Calculated properties

Crystal; Case; Functional; Remark; Result
SiH2I2* dissociation to SiH2I* + I* on the (111) face of Si-terminated C54 TiSi2 carrying 5.9 I per nm²; 1.36 nm² cell; r2SCAN+rVV10//rev-vdW-DF2; "the same calculation in rev-vdW-DF2 missed its lab check on clean surfaces' barriers; the surface itself rearranges; the layer has a lower arrangement that the search missed"; reverse Ea relative to isolated adsorbed products 1.35 eV
dissociation of SiHCl3* into SiCl3* and H* on the Si-terminated (112) surface of tetragonal WSi2 precovered with 14.5 Si/nm²; 1.24 nm² cell; RPBE//rev-vdW-DF2; "the surface itself rearranges; the search may have missed a lower arrangement of the layer"; reverse Ea relative to isolated adsorbed products 2.03 eV
SiH3CH3* splitting into CH3* and SiH3* on the (112) facet of tetragonal MoSi2, Si-terminated, with 5.6 I per nm² preadsorbed; 1.24 nm² cell; RPBE//rev-vdW-DF2; "the surface itself rearranges; the barrier may be far too high, as the path may not begin at the reactant's lowest pose; the layer rearranges into a higher form than its reference, and a lower one may exist; the search may have missed a lower arrangement of the layer"; reverse Ea relative to isolated adsorbed products 1.79 eV
formation of 2 SiH3* from Si2H6* on Ru(0001) with acac preadsorbed at an areal density of 1.9 nm⁻²; 1.59 nm² cell, acac: acetylacetonate; RPBE//rev-vdW-DF2; "a bond is so stretched that an adsorbate may be little more than its pieces; the barrier may be too high, as the path starts above the reactants' lowest state; an earlier saddle may be higher"; reverse Ea relative to isolated adsorbed products 0.72 eV
Ir(CH2CHCH)* → Ir* + CH2CHCH* (IrSi(011), b < a < c, Si-terminated, precovered with 15.3 Si nm⁻²); 1.57 nm² cell; rev-vdW-DF2; "this method missed its lab check on clean surfaces' barriers; the surface itself rearranges; an adsorbed state may be short-lived; the layer is metastable; the barrier may be too low, as DFT didn't follow the whole path"; reverse Ea relative to isolated adsorbed products 1.12 eV
surface reaction N2O_ads → NO_ads + N_ads on Ir(111) with 7.8 × 10¹⁴ cm⁻² of preadsorbed Cl; 1.03 nm² cell; r2SCAN+rVV10//rev-vdW-DF2; "the same calculation in rev-vdW-DF2 missed its lab check on clean surfaces' barriers; the layer rearranges into a higher form than its reference, and a lower one may exist; the search may have missed a lower arrangement of the layer; an earlier saddle may be higher"; reverse Ea relative to isolated adsorbed products 1.65 eV
the reaction Si2H6* → SiH3SiH2* + H* on Rh(211) precovered with 1.7 hfac per nm²; 1.78 nm² cell, hfac: hexafluoroacetylacetonate; RPBE//rev-vdW-DF2; "the layer rearranges into a higher form than its reference, and a lower one may exist; an adsorbate has partly split; an adsorbed state may be short-lived; the layer has a lower arrangement that the search missed; the search may have missed a lower arrangement of the layer; the saddle is mainly another motion than the bond's breaking"; reverse Ea relative to isolated adsorbed products 2.94 eV
the reaction H2* + Cl* → HCl* + H* on Al-terminated RuAl(100) precovered with 5.6 Cl per nm²; 1.07 nm² cell; RPBE//rev-vdW-DF2; "an adsorbed state may be short-lived; the search may have missed a lower arrangement of the layer"; reverse Ea relative to isolated adsorbed products 0.57 eV
the reaction RhF5* → RhF4* + F* on Si-terminated MnP-type RhSi(011) (axes b < a < c) precovered with 7.6 F per nm²; 1.58 nm² cell; r2SCAN+rVV10//rev-vdW-DF2; "the same calculation in rev-vdW-DF2 missed its lab check on clean surfaces' barriers; the surface itself rearranges; an adsorbed state may be short-lived; the layer rearranges into a higher form than its reference, and a lower one may exist; the search may have missed a lower arrangement of the layer"; reverse Ea relative to isolated adsorbed products 3.78 eV
SiH2Cl2* dissociation into SiHCl2* and H* on Si-terminated NiSi2(111) with 15.6 preadsorbed Ni atoms per nm²; 1.15 nm² cell; r2SCAN+rVV10//rev-vdW-DF2; the same calculation in rev-vdW-DF2 missed its lab check on clean surfaces' barriers; "reverse Ea relative to isolated adsorbed products 0.18 eV; transition-state energy referenced to the vapour-phase reactant -2.11 eV"
SiH3Cl* → SiH3* + Cl* on Co/Si-terminated CoSi(100) with 1.9 Cp/nm² preadsorbed; 1.56 nm² cell; optB88-vdW//rev-vdW-DF2; "the same calculation in rev-vdW-DF2 missed its lab check on clean surfaces' barriers; the barrier may be too high, as the path starts above the reactants' lowest state"; "reverse Ea relative to isolated adsorbed products 0.60 eV; transition-state energy referenced to the vapour-phase reactant -1.07 eV"
HCl* dissociation step to Cl* + H* on NiSi(111), Ni/Si termination, 6.9 Cl per nm² precoverage; 1.16 nm² cell; r2SCAN+rVV10//rev-vdW-DF2; "the same calculation in rev-vdW-DF2 missed its lab check on clean surfaces' barriers; the layer rearranges into a higher form than its reference, and a lower one may exist"; reverse Ea relative to isolated adsorbed products 1.24 eV